Computed values

[r2SCAN] molybdenum (Mo) (space group Im-3m), periodically ordered alloy containing 1 Zr_Mo per 16 Mo lattice sites, Mo15Zr (Pm-3m), neutral cell, [100] uniaxial tension with lateral and shear stresses relaxed: ε_trans (⊥ load, ⊥ [010]) at ε_axial = +1% = -0.3 %, ε_trans (⊥ load, ⊥ [010]) at ε_axial = +2.5% = -0.6 %, ε_trans (⊥ load, ⊥ [010]) at ε_axial = +5% = -1.2 %, ε_trans (⊥ load, ⊥ [010]) at ε_axial = +7.5% = -1.8 %, ε_trans (⊥ load, ⊥ [010]) at ε_axial = +10% = -2.5 %, ε_trans (⊥ load, ⊥ [010]) at ε_axial = +11.2% = -2.8 %
[r2SCAN] cobalt monosilicide (CoSi) (space group P213), B20 structure, tensile strain along [111] with all other stress components zero: ε_trans (⊥ load, ⊥ [2-1-1]) at ε_axial = +15% = -3.5 %, ε_trans (⊥ load, ⊥ [2-1-1]) at ε_axial = +17.5% = -4.0 %, ε_trans (⊥ load, ⊥ [2-1-1]) at ε_axial = +20% = -4.5 %, ε_trans (⊥ load, ⊥ [2-1-1]) at ε_axial = +22.5% = -5.0 %, ε_trans (⊥ load, ⊥ [2-1-1]) at ε_axial = +25% = -5.5 %, ε_trans (⊥ load, ⊥ [2-1-1]) at ε_axial = +27.5% = -6.0 %
[r2SCAN] Ru (space group P63/mmc), ordered alloy with P on 1 of 16 Ru sites, neutral Ru15P cell of symmetry Pm, in tension along [0001], other stresses relaxed (remark: run without spin, though a magnetic state lies lower at the highest stress; the cell distorts with no load, and only one orientation of that was followed): ε_trans (⊥ load, ⊥ [2-1-10]) at ε_axial = +10.6% = -1.9 %, ε_trans (⊥ load, ⊥ [2-1-10]) at ε_axial = +11.2% = -2.1 %, ε_trans (⊥ load, ⊥ [2-1-10]) at ε_axial = +12.5% = -2.3 %
[r2SCAN] tungsten (W) (space group Pm-3n), A15, tension ∥ [100], all other σij = 0 (remark: past the first instability in r2SCAN): ε_trans (⊥ load, ⊥ [010]) at ε_axial = +15% = -2.9 %, ε_trans (⊥ load, ⊥ [010]) at ε_axial = +17.5% = -3.3 %, ε_trans (⊥ load, ⊥ [010]) at ε_axial = +20% = -3.7 %, ε_trans (⊥ load, ⊥ [010]) at ε_axial = +22.5% = -4.1 %, ε_trans (⊥ load, ⊥ [010]) at ε_axial = +25% = -4.4 %, ε_trans (⊥ load, ⊥ [010]) at ε_axial = +27.5% = -4.8 %
[r2SCAN] nickel trialuminide (NiAl3) (space group Pnma), Fe3C-type structure (c < a < b), uniaxial tension along [100]: ε_trans (⊥ load, ⊥ [010]) at ε_axial = +15% = -4.9 %
[PBEsol] cobalt (Co) (space group P63/mmc), tensile axis ∥ [2-1-13], all other σij = 0 (remark: past the first instability in PBEsol): ε_trans (⊥ load, ⊥ [01-10]) at ε_axial = +8.8% = -3.8 %, ε_trans (⊥ load, ⊥ [01-10]) at ε_axial = +10% = -4.5 %, ε_trans (⊥ load, ⊥ [01-10]) at ε_axial = +10.6% = -5.1 %, ε_trans (⊥ load, ⊥ [01-10]) at ε_axial = +11.2% = -5.7 %, ε_trans (⊥ load, ⊥ [01-10]) at ε_axial = +11.9% = -6.3 %, ε_trans (⊥ load, ⊥ [01-10]) at ε_axial = +12.5% = -7.2 %
[r2SCAN] zirconium disilicide (ZrSi2) (space group Cmcm), C49 structure, axes c < a < b, in tension along [100], other stresses relaxed (remark: past the first instability in r2SCAN): lateral strain in the [010] direction at 10% elongation = -2.6 %, lateral strain in the [010] direction at 12.5% elongation = -3.2 %, lateral strain in the [010] direction at 15% elongation = -3.8 %, lateral strain in the [010] direction at 17.5% elongation = -4.4 %, lateral strain in the [010] direction at 20% elongation = -5.3 %, lateral strain in the [010] direction at 22.5% elongation = -6.5 %
[r²SCAN+rVV10] phosphorus (P) (space group Cmce), black phosphorus structure, a < c < b, uniaxial tension along [001], other stresses relaxed: ε_trans (⊥ load, ⊥ [100]) at ε_axial = +15% = 0.3 %, ε_trans (⊥ load, ⊥ [100]) at ε_axial = +17.5% = -0.1 %, ε_trans (⊥ load, ⊥ [100]) at ε_axial = +20% = -0.7 %, ε_trans (⊥ load, ⊥ [100]) at ε_axial = +22.5% = -1.7 %, ε_trans (⊥ load, ⊥ [100]) at ε_axial = +25% = -2.9 %, ε_trans (⊥ load, ⊥ [100]) at ε_axial = +27.5% = -5.1 %
[r2SCAN] titanium disilicide (TiSi2) (space group Cmcm), C49 structure with a < c < b, stretched along [010] under uniaxial stress: ε_trans (⊥ load, ⊥ [100]) at ε_axial = +1% = -0.1 %, ε_trans (⊥ load, ⊥ [100]) at ε_axial = +2.5% = -0.3 %, ε_trans (⊥ load, ⊥ [100]) at ε_axial = +5% = -0.6 %, ε_trans (⊥ load, ⊥ [100]) at ε_axial = +7.5% = -0.8 %, ε_trans (⊥ load, ⊥ [100]) at ε_axial = +10% = -1.1 %, ε_trans (⊥ load, ⊥ [100]) at ε_axial = +12.5% = -1.4 %
[r2SCAN] germanium (Ge) (space group Fd-3m), periodically ordered alloy containing 1 In_Ge per 16 Ge lattice sites, F-43m Ge15In cell, zero net charge, [111] tensile loading, transverse and shear stresses relaxed: ε_trans (⊥ load, ⊥ [1-10]) at ε_axial = +15% = -2.0 %, ε_trans (⊥ load, ⊥ [1-10]) at ε_axial = +17.5% = -2.2 %, ε_trans (⊥ load, ⊥ [1-10]) at ε_axial = +20% = -2.6 %
[r2SCAN] barium fluoride (BaF2) (space group Fm-3m), fluorite lattice, pulled along [110], free to deform laterally and in shear (remark: past the first instability in r2SCAN): lateral strain in the [001] direction at 17.5% elongation = -3.6 %, lateral strain in the [001] direction at 20% elongation = -3.8 %, lateral strain in the [001] direction at 22.5% elongation = -3.8 %, lateral strain in the [001] direction at 25% elongation = -3.9 %, lateral strain in the [001] direction at 27.5% elongation = -3.8 %, lateral strain in the [001] direction at 30% elongation = -3.7 %
[r2SCAN] NbN (space group Fm-3m), under a constant hydrostatic pressure of 4 GPa, in tension along [100], other stresses relaxed, stress and strain counted from the hydrostatic state (remark: in r2SCAN the structure is unstable, or nearly so, even before it's strained): lateral strain in the [010] direction at 1% elongation = -0.2 %, lateral strain in the [010] direction at 2.5% elongation = -0.4 %, lateral strain in the [010] direction at 5% elongation = -0.8 %, lateral strain in the [010] direction at 7.5% elongation = -1.3 %, lateral strain in the [010] direction at 10% elongation = -1.7 %, lateral strain in the [010] direction at 12.5% elongation = -2.1 %
[r2SCAN] ZrC (space group Fm-3m), in tension along [111], other stresses relaxed: lateral strain in the [1-10] direction at 1% elongation = -0.2 %, lateral strain in the [1-10] direction at 2.5% elongation = -0.5 %, lateral strain in the [1-10] direction at 5% elongation = -0.9 %, lateral strain in the [1-10] direction at 7.5% elongation = -1.3 %, lateral strain in the [1-10] direction at 10% elongation = -1.6 %, lateral strain in the [1-10] direction at 12.5% elongation = -1.9 %
[r2SCAN] iridium monosilicide (IrSi) (space group Pnma), isostructural with MnP, axes chosen so that b < a < c, pulled parallel to [001], only the axial stress nonzero: lateral strain in the [100] direction at 15% elongation = -1.7 %, lateral strain in the [100] direction at 17.5% elongation = -2.0 %, lateral strain in the [100] direction at 18.8% elongation = -2.2 %, lateral strain in the [100] direction at 20% elongation = -2.4 %
[r2SCAN] copper (Cu) (space group Fm-3m), periodically ordered alloy containing 1 Al_Cu per 16 Cu lattice sites, Cu15Al (neutral, Im-3m), loaded in tension along [110] with the transverse and shear stresses relaxed: lateral strain in the [001] direction at 1% elongation = -0.9 %, lateral strain in the [001] direction at 2.5% elongation = -2.2 %, lateral strain in the [001] direction at 5% elongation = -4.6 %, lateral strain in the [001] direction at 6.2% elongation = -6.1 %, lateral strain in the [001] direction at 6.9% elongation = -6.9 %, lateral strain in the [001] direction at 7.5% elongation = -7.5 %
[r2SCAN] nickel monoaluminide (NiAl) (space group Pm-3m), stretched along [100] with all other stress components relaxed to a constant 2 GPa hydrostatic tension, stress and strain in excess of their hydrostatic values: lateral strain in the [010] direction at 30% elongation = -9.5 %, lateral strain in the [010] direction at 32.5% elongation = -9.8 %, lateral strain in the [010] direction at 35% elongation = -10.1 %, lateral strain in the [010] direction at 37.5% elongation = -10.3 %
[r2SCAN] GaSb (space group F-43m), under a constant hydrostatic tension of 2 GPa, in tension along [100], other stresses relaxed, stress and strain counted from the hydrostatic state: ε_trans (⊥ load, ⊥ [010]) at ε_axial = +30% = -4.2 %, ε_trans (⊥ load, ⊥ [010]) at ε_axial = +32.5% = -4.7 %, ε_trans (⊥ load, ⊥ [010]) at ε_axial = +35% = -5.8 %
[r2SCAN] magnesium aluminate (MgAl2O4) (space group Fd-3m), spinel lattice, stretched along [111], with transverse and shear stresses relaxed: ε_trans (⊥ load, ⊥ [1-10]) at ε_axial = +1% = -0.2 %, ε_trans (⊥ load, ⊥ [1-10]) at ε_axial = +2.5% = -0.5 %, ε_trans (⊥ load, ⊥ [1-10]) at ε_axial = +5% = -0.8 %, ε_trans (⊥ load, ⊥ [1-10]) at ε_axial = +7.5% = -1.2 %, ε_trans (⊥ load, ⊥ [1-10]) at ε_axial = +10% = -1.4 %, ε_trans (⊥ load, ⊥ [1-10]) at ε_axial = +12.5% = -1.6 %
[r2SCAN] cadmium sulfide (CdS) (space group P63mc), B4 structure, tensile axis ∥ [10-10], uniaxial stress state: lateral strain in the [-12-10] direction at 15% elongation = -5.0 %, lateral strain in the [-12-10] direction at 17.5% elongation = -5.3 %, lateral strain in the [-12-10] direction at 19.4% elongation = -5.2 %, lateral strain in the [-12-10] direction at 20% elongation = -5.1 %, lateral strain in the [-12-10] direction at 20.3% elongation = -5.1 %
[r2SCAN] Re (space group P63/mmc), in tension along [0001], other stresses relaxed (remark: in r2SCAN the structure is unstable, or nearly so, even before it's strained): ε_trans (⊥ load, ⊥ [2-1-10]) at ε_axial = +1% = -0.2 %, ε_trans (⊥ load, ⊥ [2-1-10]) at ε_axial = +2.5% = -0.5 %, ε_trans (⊥ load, ⊥ [2-1-10]) at ε_axial = +5% = -1.0 %, ε_trans (⊥ load, ⊥ [2-1-10]) at ε_axial = +7.5% = -1.4 %, ε_trans (⊥ load, ⊥ [2-1-10]) at ε_axial = +10% = -1.8 %, ε_trans (⊥ load, ⊥ [2-1-10]) at ε_axial = +12.5% = -2.2 %
[r2SCAN] zirconium nitride (ZrN) (space group Fm-3m), stretched along [111] with all other stress components relaxed to a constant 2 GPa hydrostatic tension, stress and strain in excess of their hydrostatic values (remark: past the first instability in r2SCAN): ε_trans (⊥ load, ⊥ [1-10]) at ε_axial = +20% = -3.6 %, ε_trans (⊥ load, ⊥ [1-10]) at ε_axial = +22.5% = -3.7 %, ε_trans (⊥ load, ⊥ [1-10]) at ε_axial = +25% = -3.8 %, ε_trans (⊥ load, ⊥ [1-10]) at ε_axial = +27.5% = -3.9 %, ε_trans (⊥ load, ⊥ [1-10]) at ε_axial = +30% = -4.0 %, ε_trans (⊥ load, ⊥ [1-10]) at ε_axial = +32.5% = -4.0 %
[r2SCAN] TaSi2 (space group P6222), C40 structure, in tension along [10-10], other stresses relaxed: ε_trans (⊥ load, ⊥ [-12-10]) at ε_axial = +15% = -2.2 %, ε_trans (⊥ load, ⊥ [-12-10]) at ε_axial = +17.5% = -2.8 %
[r2SCAN] molybdenum disilicide (MoSi2) (space group P6222), C40, tension ∥ [2-1-10], all other σij = 0 (remark: treated as a metal, though r2SCAN gives it a small gap): lateral strain in the [0001] direction at 15% elongation = -3.8 %, lateral strain in the [0001] direction at 17.5% elongation = -4.5 %, lateral strain in the [0001] direction at 20% elongation = -5.3 %, lateral strain in the [0001] direction at 22.5% elongation = -6.2 %
[r2SCAN] indium arsenide (InAs) (space group F-43m), tensile axis ∥ [221], all other σij = 0: lateral strain in the [1-10] direction at 1% elongation = -0.1 %, lateral strain in the [1-10] direction at 2.5% elongation = -0.2 %, lateral strain in the [1-10] direction at 5% elongation = -0.3 %, lateral strain in the [1-10] direction at 7.5% elongation = -0.3 %, lateral strain in the [1-10] direction at 10% elongation = -0.4 %, lateral strain in the [1-10] direction at 12.5% elongation = -0.3 %
[r2SCAN] scandium trialuminide (Al3Sc) (space group Pm-3m), L1_2 structure, uniaxial tension along [221], all other stress components relaxed: lateral strain in the [1-10] direction at 1% elongation = -0.1 %, lateral strain in the [1-10] direction at 2.5% elongation = -0.3 %, lateral strain in the [1-10] direction at 5% elongation = -0.8 %, lateral strain in the [1-10] direction at 7.5% elongation = -1.1 %, lateral strain in the [1-10] direction at 10% elongation = -1.5 %, lateral strain in the [1-10] direction at 12.5% elongation = -1.7 %
[r2SCAN] tin (Sn) (space group I41/amd), β-tin-type (A5) structure, tensile loading along [100] with all remaining stresses relaxed to zero (remark: past the peak, where the crystal may have given way): lateral strain in the [010] direction at 5% elongation = -4.9 %
[r²SCAN+rVV10] tungsten disulfide (WS2) (space group P63/mmc), 2H, tensile loading ∥ [0001], uniaxial stress state: lateral strain in the [2-1-10] direction at 1% elongation = 0.0 %, lateral strain in the [2-1-10] direction at 2.5% elongation = -0.1 %, lateral strain in the [2-1-10] direction at 5% elongation = -0.1 %, lateral strain in the [2-1-10] direction at 7.5% elongation = -0.1 %, lateral strain in the [2-1-10] direction at 8.8% elongation = -0.1 %, lateral strain in the [2-1-10] direction at 10% elongation = -0.1 %
[r2SCAN] zinc sulfide (ZnS) (space group F-43m), tensile axis ∥ [100], all other σij = 0 (remark: past the first instability in r2SCAN): lateral strain in the [010] direction at 32.5% elongation = -7.4 %, lateral strain in the [010] direction at 35% elongation = -7.6 %, lateral strain in the [010] direction at 37.5% elongation = -7.8 %, lateral strain in the [010] direction at 40% elongation = -7.9 %, lateral strain in the [010] direction at 42.5% elongation = -8.0 %, lateral strain in the [010] direction at 45% elongation = -8.1 %